Simulation summary

| compound | symmetry | functional | Cu Bader charge (8 Be, 6 Cu coordination) [e] | Be Bader charge (8 Cu, 6 Be coordination) [e] |
|---|---|---|---|---|
| CuBe | Pm3̄m | r2SCAN | -1.41 | 1.41 |